Simulation summary

α-cristobalite-type BeF2; r²SCAN; rate of change of the band gap with pressure 337 meV/GPa